PET-OMat-S (machine-learned potential) run on PbSi2 (P3m1), on the lattice of SnSi2 finished: VRH shear modulus G = 27.70 GPa, Hill-averaged Young's modulus = 73.09 GPa, c11 = 106.5 GPa, c12 = 49.69 GPa, c13 = 42.33 GPa, c33 = 124.6 GPa
GGA-PBEsol run on CuAu-ordered Ga2SbAs (P-4m2) finished: VRH shear modulus G = 34.76 GPa, Hill-averaged Young's modulus = 87.09 GPa, c11 = 109.3 GPa, c12 = 24.15 GPa, c13 = 42.12 GPa, c33 = 93.12 GPa
LDA run on Hg2SSe (P3m1) (remark: doubtful) finished: VRH shear modulus G = 14.80 GPa, Hill-averaged Young's modulus = 41.02 GPa, c11 = 80.26 GPa, c12 = 53.42 GPa, c13 = 44.33 GPa, c33 = 95.78 GPa
LDA run on 2H beta-gallium monoselenide finished: VRH shear modulus G = 21.17 GPa, Hill-averaged Young's modulus = 53.07 GPa, c11 = 99.78 GPa, c12 = 27.85 GPa, c13 = 13.96 GPa
PET-OMat-S (machine-learned potential) run on YLa (R3̄m) finished: VRH shear modulus G = 20.92 GPa, Hill-averaged Young's modulus = 50.89 GPa, c11 = 62.91 GPa, c12 = 17.81 GPa, c13 = 11.54 GPa, c33 = 61.86 GPa
PET-OMat-S+D3(BJ) (machine-learned potential) run on AlGa₂InTe₄ (P3m1) finished: VRH shear modulus G = 14.82 GPa, Hill-averaged Young's modulus = 37.49 GPa, c11 = 65.14 GPa, c12 = 21.37 GPa, c13 = 10.84 GPa, c33 = 35.94 GPa
SevenNet-l3i5 (machine-learned potential) run on Mg₃Cd₂Se₂Te₃ (Cm) finished: VRH shear modulus G = 13.13 GPa, Hill-averaged Young's modulus = 35.02 GPa, Hill-averaged Poisson ratio = 0.334, polycrystalline longitudinal sound velocity = 3.496 km/s, S-wave velocity of the polycrystalline material = 1.745 km/s, θD from the mean sound velocity = 183.0 K
GGA-PBE run on GeSn₅N₈ (I4̄) finished: VRH shear modulus G = 46.44 GPa, Hill-averaged Young's modulus = 118.8 GPa, c11 = 114.6 GPa, c12 = 83.44 GPa, c13 = 69.21 GPa
MACE-MPA-0 (machine-learned potential) run on HfAl₂SnO₆ (P4/mmm) finished: VRH shear modulus G = 113.5 GPa, Hill-averaged Young's modulus = 284.6 GPa, c11 = 314.9 GPa, c12 = 145.9 GPa, c13 = 123.5 GPa, c33 = 314.7 GPa
MACE-MPA-0 (machine-learned potential) run on Ba2ZnSeO6 (Fm-3m) finished: VRH shear modulus G = 41.83 GPa, Hill-averaged Young's modulus = 111.0 GPa, c11 = 124.9 GPa, c12 = 97.20 GPa, c44 = 83.92 GPa, Hill-averaged Poisson ratio = 0.326
SevenNet-0 (machine-learned potential) run on thiospinel Ni₂CuS₄ finished: VRH shear modulus G = 30.70 GPa, Hill-averaged Young's modulus = 84.26 GPa, c11 = 138.5 GPa, c12 = 95.66 GPa, c44 = 39.05 GPa, Hill-averaged Poisson ratio = 0.372
PET-OMat-S (machine-learned potential) run on Zn₂AsBr (R3m) (remark: doubtful: it relaxed to a cell whose proportions differ from the given one's by over 8%) finished: VRH shear modulus G = 16.68 GPa, Hill-averaged Young's modulus = 41.70 GPa, c11 = 70.92 GPa, c12 = 34.30 GPa, c13 = 5.28 GPa, c33 = 40.19 GPa